First-principles data

disordered RuO2 layer on Ru(0001), with 3.8 OH per nm² (a model of ruthenium's native oxide), reaction [C2H3O2]* + MoCl5 → Cl* + [C2H3O2]MoCl4* at a full inhibitor layer of acetic acid (bound by AcOH + OH* → C2H3O2* + H2O; 3.8 per nm²), less one molecule per cell,, 1.57 nm² cell, gas at 10 Pa by transition-state theory on optB88-vdW//r²SCAN+rVV10 (remark: not checked against measurements; its electronic state is in doubt; one patch of a glass that a learned potential made; the reference layer relaxed to a lower form; with estimated vibrations) => log10 of the forward turnover frequency in s⁻¹ at 400 °C, neglecting the reverse reaction 4.1